hexagonal Sm3TiSb5 [P63/mcm]
functional: r2SCAN+rVV10
resistivity times mean free path along worst axis: 51.7 ×10⁻¹⁶ Ω m²

rhombohedral Sr2Pd6BAs [R-3m]
functional: r²SCAN
resistivity times mean free path along worst axis: 28.5 ×10⁻¹⁶ Ω m²